HfO<sub>2</sub> in Pca2<sub>1</sub>, ruthenium-on-hafnium substitution (Ru<sub>Hf</sub>) by HSE06 (remark: less sure for a partly filled d or f shell; the host's gap may be too narrow) => ε(+/2+) − E<sub>v</sub> 0.64 eV, E<sub>c</sub> − ε(+/2+) 5.44 eV, ε(0/+) − E<sub>v</sub> 1.87 eV, E<sub>c</sub> − ε(0/+) 4.20 eV, ε(−/0) − E<sub>v</sub> 2.71 eV, E<sub>c</sub> − ε(−/0) 3.36 eV